DFT results

crystal & case & theory & remark & result \\
\hline
amorphous In-Ga-Zn-O (In:Ga:Zn = 1:2:1) & O atom (bonded to 1 In, 1 Ga and 1 Zn; 3.06 Å from the defect) at an O vacancy holding one H (charge +1; as H on metal; the missing O was bonded to 2 In and 1 Ga; nearest metals Ga at 1.9 Å, In at 2.3 Å, In at 2.3 Å, Zn at 3.0 Å and In at 3.7 Å) & LAK on r²SCAN geometries & such values missed their lab check; a learned potential made the glass & ¹⁷O C_Q 4.87 MHz \\
amorphous In-Ga-Zn-O (In:Ga:Zn = 3:2:1) & O atom (bonded to 2 In and 2 Ga; to 1 In and 2 Ga without the defect; 2.43 Å from the defect) at an O vacancy holding one H (charge -1; as H on metal; the missing O was bonded to 1 In, 1 Ga and 2 Zn; nearest metals Ga at 1.8 Å, Zn at 1.8 Å, In at 2.4 Å, Zn at 2.4 Å and Ga at 2.6 Å) & LAK on r²SCAN geometries & such values missed their lab check; a learned potential made the glass; it may ionize in a larger cell; metals trap two of the electrons, and in HSE06 such forms are almost never as stable as charge +1 & ¹⁷O C_Q -3.97 MHz \\
amorphous Ga-Zn-O with Ga:Zn = 2:1 & O atom (bonded to 1 Ga and 2 Zn at 1.86 to 2.06 Å), defect-free, quenched sample 7 & r²SCAN with semicore states & such values missed their lab check; a learned potential made the glass & ¹⁷O C_Q 3.76 MHz \\
amorphous In-Ga-Zn-O (In:Ga:Zn = 1:3:2) & O atom (bonded to 2 Ga and 1 Zn; 3.24 Å from the defect) at interstitial H (charge +1; as a hydroxyl; nearest metals Zn at 2.2 Å, Zn at 2.4 Å, In at 2.6 Å, Zn at 2.6 Å and Ga at 2.9 Å) & HSE06 on r²SCAN geometries & such values missed their lab check; a learned potential made the glass & ¹⁷O C_Q 5.21 MHz \\
Ga2O3 (amorphous) & O atom (bonded to 3 Ga at 1.84 to 1.89 Å) (the highest in coupling of 4 such), defect-free, quenched sample 5 & LAK on r²SCAN geometries & such values missed their lab check; a learned potential made the glass & ¹⁷O C_Q 5.63 MHz \\
amorphous In-Zn-O with In:Zn = 1:5 & O atom (bonded to 1 In and 3 Zn; 3.47 Å from the defect) at two interstitial H from a split H2 (charge 0; as one H on metal and a hydroxyl; the metals nearest to either H are Zn at 1.7 Å, Zn at 1.7 Å, Zn at 2.3 Å, Zn at 2.4 Å and Zn at 2.6 Å) & DFT (r2SCAN) & such values missed their lab check; a learned potential made the glass & ¹⁷O C_Q -2.73 MHz; electric-field-gradient (EFG) asymmetry η 0.12 \\
amorphous In-Ga-O with In:Ga = 3:1 & O atom (bonded to 2 In and 1 Ga; 3.10 Å from the defect) at an O vacancy holding one H (charge +1; as H on metal; the missing O was bonded to 3 In; nearest metals In at 2.2 Å, In at 2.5 Å, In at 2.6 Å, In at 2.8 Å and Ga at 3.0 Å) & HSE06 on r²SCAN geometries & such values missed their lab check; a learned potential made the glass & ¹⁷O C_Q 6.38 MHz \\
In2O3 (amorphous) & O atom (bonded to 4 In; 3.92 Å from the defect) at interstitial H (charge -1; as a hydroxyl; nearest metals In at 2.6 Å, In at 2.7 Å, In at 2.7 Å, In at 2.9 Å and In at 3.5 Å) & HSE06 on r²SCAN geometries & such values missed their lab check; a learned potential made the glass; it may ionize in a larger cell; metals trap two of the electrons, and in HSE06 such forms are almost never as stable as charge +1; includes a lasting rearrangement of the glass & ¹⁷O C_Q 3.15 MHz \\
amorphous In-Ga-O with In:Ga = 1:5 & O atom (bonded to 3 Ga; 3.15 Å from the defect) at an O vacancy with two H 3.9 and 4.1 Å away (charge 0; as two H on metals; the missing O was bonded to 3 Ga; the metals nearest to the vacant site are Ga at 2.1 Å, Ga at 2.1 Å, Ga at 2.8 Å, Ga at 2.9 Å and Ga at 2.9 Å) & DFT (r2SCAN) & such values missed their lab check; a learned potential made the glass; includes a lasting rearrangement of the glass & ¹⁷O C_Q 5.08 MHz; electric-field-gradient (EFG) asymmetry η 0.74 \\
amorphous In-Ga oxide (In:Ga = 1:1) & O atom (bonded to 3 In and 1 Ga; 2.78 Å from the defect) at an O vacancy with one H 2.1 Å away (charge -1; as H on metal; the missing O was bonded to 2 In and 1 Ga; the metals nearest to the vacant site are Ga at 1.6 Å, In at 2.0 Å, In at 2.2 Å, In at 3.7 Å and Ga at 3.7 Å) & DFT (r2SCAN) & such values missed their lab check; a learned potential made the glass; it may ionize in a larger cell; metals trap two of the electrons, and in HSE06 such forms are almost never as stable as charge +1; the sign means little, as η is near 1 & ¹⁷O C_Q 2.64 MHz; electric-field-gradient (EFG) asymmetry η 0.97 \\
amorphous In-Zn-O with In:Zn = 1:2 & O atom (bonded to 1 In and 3 Zn; 3.45 Å from the defect) at interstitial H (charge -1; as a hydroxyl; nearest metals Zn at 2.5 Å, Zn at 2.6 Å, Zn at 2.6 Å, In at 2.7 Å and In at 2.7 Å) & DFT (r2SCAN) & such values missed their lab check; a learned potential made the glass; it may ionize in a larger cell; metals trap two of the electrons, and in HSE06 such forms are almost never as stable as charge +1; includes a lasting rearrangement of the glass & ¹⁷O C_Q 3.75 MHz; electric-field-gradient (EFG) asymmetry η 0.58 \\
InGaZnO4 (amorphous) & O atom (bonded to 2 In and 1 Zn; 2.80 Å from the defect) at an O vacancy holding one H (charge -1; as H on metal; the missing O was bonded to 1 In, 2 Ga and 1 Zn; nearest metals Ga at 1.5 Å, Zn at 1.7 Å, In at 2.4 Å, Ga at 2.5 Å and Ga at 2.9 Å) & LAK on r²SCAN geometries & such values missed their lab check; a learned potential made the glass; it may ionize in a larger cell; metals trap two of the electrons, and in HSE06 such forms are almost never as stable as charge +1 & ¹⁷O C_Q 4.44 MHz \\
amorphous In-Ga-Zn-O (In:Ga:Zn = 10:1:1) & O atom (of a hydroxyl; neighbours In at 2.30 Å (which has 6 O), In at 2.31 Å (6 O); H at 0.975 Å; 0.98 Å from the defect) at interstitial H (charge -1; as a hydroxyl; nearest metals In at 2.7 Å, In at 2.8 Å, Zn at 2.9 Å, In at 3.2 Å and In at 3.3 Å) & HSE06 on r²SCAN geometries & such values missed their lab check; a learned potential made the glass; it may ionize in a larger cell; metals trap two of the electrons, and in HSE06 such forms are almost never as stable as charge +1; the sign means little, as η is near 1 & ¹⁷O C_Q -6.37 MHz; electric-field-gradient (EFG) asymmetry η 0.99 \\
amorphous In-Ga-O with In:Ga = 1:2 & O atom (bonded to 1 In and 2 Ga; 3.14 Å from the defect) at an O vacancy holding two H (charge 0; as two H on metals; the missing O was bonded to 2 In and 1 Ga; nearest metals Ga at 1.9 Å, Ga at 2.7 Å, In at 2.9 Å, Ga at 3.2 Å and In at 3.3 Å) & DFT (r2SCAN) & such values missed their lab check; a learned potential made the glass; the sign means little, as η is near 1 & ¹⁷O C_Q 3.72 MHz; electric-field-gradient (EFG) asymmetry η 0.95 \\
amorphous In-Zn oxide (In:Zn = 2:1) & O atom (bonded to 2 In and 2 Zn; 2.77 Å from the defect) at two interstitial H from a split H2 (charge 0; as one H on metal and a hydroxyl; the metals nearest to either H are Zn at 1.8 Å, In at 2.0 Å, Zn at 2.5 Å, In at 2.6 Å and In at 2.6 Å) & HSE06 on r²SCAN geometries & such values missed their lab check; a learned potential made the glass & ¹⁷O C_Q -3.94 MHz \\
amorphous In-Ga-Zn-O (In:Ga:Zn = 2:3:1) & O atom (bonded to 2 In and 2 Zn; 3.26 Å from the defect) at interstitial H (charge -1; as a hydroxyl; nearest metals Zn at 2.4 Å, In at 2.5 Å, In at 2.5 Å, Ga at 2.7 Å and Ga at 2.7 Å) & HSE06 on r²SCAN geometries & such values missed their lab check; a learned potential made the glass; metals trap two of the electrons, and in HSE06 such forms are almost never as stable as charge +1 & ¹⁷O C_Q -2.11 MHz \\
amorphous In-Ga-Zn-O (In:Ga:Zn = 2:1:3) & O atom (bonded to 1 In, 1 Ga and 2 Zn; 2.75 Å from the defect) at an O vacancy (charge +2; the missing O was bonded to 2 In and 1 Zn; nearest metals In at 2.3 Å, In at 2.5 Å, Zn at 2.8 Å, Ga at 2.9 Å and Ga at 3.0 Å) & DFT (r2SCAN) & such values missed their lab check; a learned potential made the glass & ¹⁷O C_Q -4.33 MHz; electric-field-gradient (EFG) asymmetry η 0.85 \\
amorphous In-Ga-Zn-O (In:Ga:Zn = 1:3:6) & O atom (bonded to 1 In and 3 Zn; 2.53 Å from the defect) at an O vacancy (charge +2; the missing O was bonded to 1 In and 3 Zn; nearest metals Zn at 2.2 Å, Zn at 2.2 Å, Zn at 2.3 Å, In at 2.4 Å and Zn at 3.0 Å) & LAK on r²SCAN geometries & such values missed their lab check; a learned potential made the glass; includes a lasting rearrangement of the glass & ¹⁷O C_Q -1.43 MHz \\
amorphous Ga-Zn-O with Ga:Zn = 5:1 & O atom (bonded to 2 Ga and 1 Zn; 2.87 Å from the defect) at an O vacancy with one H 2.1 Å away (charge -1; as H on metal; the missing O was bonded to 3 Ga; the metals nearest to the vacant site are Ga at 1.5 Å, Ga at 1.6 Å, Ga at 2.1 Å, Ga at 3.2 Å and Zn at 3.3 Å) & HSE06 on r²SCAN geometries & such values missed their lab check; a learned potential made the glass; metals trap two of the electrons & ¹⁷O C_Q 5.61 MHz \\
amorphous In-Ga-Zn-O (In:Ga:Zn = 5:1:6) & O atom (bonded to 2 In and 2 Zn; to 2 In and 1 Zn without the defect; 3.82 Å from the defect) at an O vacancy with one H 2.5 Å away (charge -1; as H on metal; the missing O was bonded to 2 In and 2 Zn; the metals nearest to the vacant site are In at 1.6 Å, In at 1.9 Å, In at 2.5 Å, Zn at 2.5 Å and Zn at 2.8 Å) & DFT (r2SCAN) & such values missed their lab check; a learned potential made the glass; it may ionize in a larger cell; metals trap two of the electrons, and in HSE06 such forms are almost never as stable as charge +1; includes a lasting rearrangement of the glass & ¹⁷O C_Q 2.18 MHz; electric-field-gradient (EFG) asymmetry η 0.57 \\
amorphous In-Ga-Zn-O (In:Ga:Zn = 1:4:1) & O atom (bonded to 1 In, 2 Ga and 1 Zn; 3.99 Å from the defect) at interstitial H (charge -1; as H on metal; nearest metals Ga at 1.7 Å, Zn at 1.9 Å, Zn at 2.6 Å, Ga at 3.1 Å and Ga at 3.3 Å) & DFT (r2SCAN) & such values missed their lab check; a learned potential made the glass; usually not the lowest form at this charge & ¹⁷O C_Q 2.38 MHz; electric-field-gradient (EFG) asymmetry η 0.70 \\
amorphous In-Ga-Zn-O (In:Ga:Zn = 3:1:1) & O atom (bonded to 3 In and 1 Zn; 3.33 Å from the defect) at interstitial H (charge -1; as H on metal; nearest metals Zn at 1.6 Å, In at 1.9 Å, In at 3.0 Å, In at 3.4 Å and In at 3.5 Å) & DFT (r2SCAN) & such values missed their lab check; a learned potential made the glass; usually not the lowest form at this charge & ¹⁷O C_Q 2.57 MHz; electric-field-gradient (EFG) asymmetry η 0.43 \\
amorphous In-Zn-O with In:Zn = 5:1 & O atom (bonded to 4 In; 3.41 Å from the defect) at interstitial H (charge -1; as a hydroxyl; nearest metals Zn at 2.5 Å, In at 2.6 Å, In at 2.6 Å, In at 2.7 Å and In at 3.1 Å) & HSE06 on r²SCAN geometries & such values missed their lab check; a learned potential made the glass; it may ionize in a larger cell; metals trap two of the electrons, and in HSE06 such forms are almost never as stable as charge +1; includes a lasting rearrangement of the glass & ¹⁷O C_Q -1.82 MHz \\
amorphous In-Ga-O with In:Ga = 2:1 & O atom (bonded to 3 In and 1 Ga; 3.16 Å from the defect) at an O vacancy holding two H (charge +2; as one H on metal and a hydroxyl; the missing O was bonded to 2 In and 1 Ga; nearest metals Ga at 1.9 Å, In at 2.2 Å, In at 2.2 Å, In at 3.4 Å and In at 3.7 Å) & LAK on r²SCAN geometries & such values missed their lab check; a learned potential made the glass; the sign means little, as η is near 1 & ¹⁷O C_Q -2.06 MHz \\